{"formula": "MgSe8Zn7", "sg": "F-43m", "case": "point defect Y_{Zn}, an ordered alloy, on the 4b site with 4 Se neighbours at a mean 2.47 Å", "xc": "r²SCAN with HSE06 band edges + a hydrogenic model with r²SCAN's band mass", "remark": "the host's gap may be too narrow; this method missed its lab check", "trap level Et − Ev (+/0) [eV]": 2.47, "trap depth Ec − Et (+/0) [eV]": 0.02}